DFT results

r2SCAN+rVV10 gives the etch step (*Ge)2(*GeH)Ge(SH) + HCl(g) → (*Ge)2(*GeH)GeCl + H2S(g) (HCl replacing SH) on Ge(100)-(2×1), with one SH and one H on each dimer, and every SH on the same side of the row (at the Ge that starts bonded to S at 2.27, Ge at 2.45, Ge at 2.46 and Ge at 2.51 Å, whose 2.27 Å bond breaks, 1.28 nm² cell) a Δμz per cell (TS − initial surface, z pointing out of the surface) of 0.15 e Å, a partial atomic charge (Hirshfeld) of the reacting Ge in the transition structure of 0.11 e, a partial atomic charge (Hirshfeld) of the reacting S in the transition structure of 0.09 e, a partial atomic charge (Hirshfeld) of the reacting Cl in the transition structure of -0.25 e, a partial atomic charge (Hirshfeld) of the reacting H in the transition structure of 0.07 e and a Δμ⊥ per cell (outward positive, post-step minus pre-step surface, any gas product gone) of -0.05 e Å.

r2SCAN+rVV10 predicts that the etch step (*Si)(*SiH)2Si• + CHF3(g) → (*Si)(*SiH)2SiF + CHF2(g) (the dangling bond taking F from CHF3) on Si(110):H (1 H per top Si) (1.25 nm² cell) has a Δμz per cell (TS − initial surface, z pointing out of the surface) of 0.17 e Å, a partial atomic charge (Hirshfeld) of the reacting Si in the transition structure of 0.08 e, a partial atomic charge (Hirshfeld) of the reacting C in the transition structure of 0.23 e, a partial atomic charge (Hirshfeld) of the reacting F in the transition structure of -0.15 e and a Δμ⊥ per cell (outward positive, post-step minus pre-step surface, any gas product gone) of -0.09 e Å.

r2SCAN+rVV10 gives the etch step CH2F2(g) → CH2 (on 1 N) + 2 F (each on 1 Al), with the surface's Al-N formed, and Al-N parted (CH2F2 breaking its C-F bond) on clean AlN(10-10) (0.93 nm² cell) (remark: crowded by its periodic images) a change in outward dipole moment per cell from the initial surface to the adsorbed products of -0.33 e Å.

r2SCAN+rVV10 gives the reaction Ge2H5* + H* → GeH2* + GeH4(g) (elimination from an adsorbed fragment; the group's GeH3 leaves with the other site's H, and its Ge atom bonds to that site) at two bonded surface atoms (Ge-Ge2H5 and Ge-H) on otherwise hydrogen-terminated Si(110) surface (1.25 nm² cell) an outward dipole of the supercell after the reaction and removal of any gaseous by-product, minus that of the pre-reaction surface of 0.07 e Å.

r2SCAN+rVV10 gives the etch step (*N)2(*NH)Si(CF3) + HF(g) → (*N)2SiF(CF3) + *NH2 (HF breaking the Si-N back bond (to *NH)) on NH2/NH-terminated β-Si3N4(0001) (6.0 NH2/nm², 6.0 NH/nm²) (1.50 nm² cell) (remark: the path runs on past a lower adduct) a change in outward dipole moment per cell from the initial surface to the adsorbed products of -0.12 e Å.

r2SCAN+rVV10 predicts that the etch step (*O)3Si(OH) + HF(g) + H2O(g) → (*O)3SiF + H2O(g) + H2O(g) (HF replacing OH, with H2O as the proton's relay) on amorphous SiO2 surface with 1.4 free OH/nm² (at the Si that starts bonded to O at 1.62, O at 1.63, O at 1.65 and O at 1.66 Å, whose 1.62 Å bond breaks, 1.45 nm² cell) (remark: one patch of a glass that a learned potential made; one site of one small amorphous model; the surface is metastable, as it has a lower form) has a Δμ⊥ per cell (outward positive, post-step minus pre-step surface, any gas product gone) of -0.07 e Å.